First-principles data

ωB97X-D3(BJ) run on gaseous VH⁻, quartet, anion of: vanadium monohydride finished: V–H separation = 1.776 Å